{"formula": "Sn₄GeSeTe₄", "sg": "R3m", "case": "(112̄0) facet, 8.7 Å slab", "xc": "WC", "electron affinity (EA) [eV]": 3.9}
{"formula": "B2 cobalt aluminide", "sg": "Pm3̄m", "case": "(110) facet, 12.1 Å slab", "xc": "DFT-PBEsol", "remark": "doubtful: it includes the strain energy of another functional's geometry", "E_surf [J m-2]": 2.4}
{"formula": "NiAs-type scandium monotelluride", "case": "Y_{Sc} defect, +1% biaxial strain in the (0001) plane, 1/18 doping", "xc": "DFT-PBEsol", "lattice parameter along the a axis [Å]": 4.083, "lattice constant c [Å]": 6.915, "average distance from the dopant site to its 6 nearest neighbors [Å]": 3.007, "relative variation of the volume per atom [%]": 0.743}
{"formula": "Cr2VTe4", "sg": "C2/m", "case": "(001) surface, 18.4 Å film", "xc": "DFT-PBE", "theoretical bandgap [eV]": 0.0}
{"formula": "tungsten disulphide", "sg": "P6₃/mmc", "case": "neutral Hᵢ defect, cell size N_atoms = 24", "xc": "PBE+D3(BJ)", "max. displacement of host atoms [Å]": 0.086}
{"formula": "InAlSb2", "sg": "P-4m2", "xc": "SCAN", "theoretical widest DOS gap near the Fermi level EF [eV]": 0.612, "theoretical ε(lowest unoccupied) − ε(highest occupied) [eV]": 0.612}
{"formula": "Ge₄Si", "sg": "C2/m", "case": "(100) facet, 11.6 Å film with H-terminated surfaces", "xc": "HSE06@PBE", "ionization energy [eV]": 5.0}
{"formula": "Ge₅Si", "sg": "Imm2", "case": "(010) facet, 12.1 Å film with H-terminated surfaces", "xc": "PW91", "ionization energy [eV]": 4.4}
{"formula": "zinc tin antimonide", "case": "(110)-cut slab, t ≈ 9 Å, outermost Sb atoms replaced with As", "xc": "DFT-PBEsol", "electron affinity (EA) [eV]": 4.5}
{"formula": "Ta2TiMoC2", "sg": "P3m1", "case": "W substituting for Ti, 1 in 4", "xc": "DFT-r2SCAN", "lattice parameter along the a axis [Å]": 3.080, "lattice constant c [Å]": 9.648, "average distance from the dopant site to its 3 nearest neighbors [Å]": 2.121, "relative variation of the volume per atom [%]": -0.295}
{"formula": "Ba₃SrMo₄O₁₆", "sg": "P1", "case": "neutral v_{O} defect (site 7 of 16), 24-atom cell, chemical potentials of the pure elements", "xc": "DFT-PBE", "remark": "doubtful: it includes the strain energy of another functional's geometry", "ΔEf [eV]": 5.1}
{"formula": "tantala", "sg": "Cmmm", "case": "neutral v_{O} defect (site 2 of 3), cell size N_atoms = 28", "xc": "HSE06@PBE", "theoretical widest DOS gap near the Fermi level EF [eV]": 2.514, "theoretical ε(lowest unoccupied) − ε(highest occupied) [eV]": 1.500, "measured": "undoped Ta2O5 (phase not stated): band gap = 4.0 eV (approximate)"}